First-principles data

[r2SCAN+rVV10] Cu3Ni4Ge2 (P-3m1): electronic DOS in a window of about ±0.2 eV centered on the Fermi energy = 0.539 states/eV per atom
[PET-OMAD-S (machine-learned potential)] Ti3Ge (Pm-3n) (remark: without LO-TO splitting): maximum zone-center phonon frequency (no LO-TO splitting) = 283 cm^-1